First-principles data

We ran r²SCAN on a neutral Cr monovacancy in titanium chromium carbide TiCrC2 [R-3m] (28 atoms/cell) and found that its mean density of states in a window of roughly ±0.4 eV centred on EF is 0.477 states/eV per atom.
When dinickel boride [I4/mcm] is calculated with PBEsol, the mean density of states in a window of roughly ±0.4 eV centred on EF is 0.613 states/eV per atom.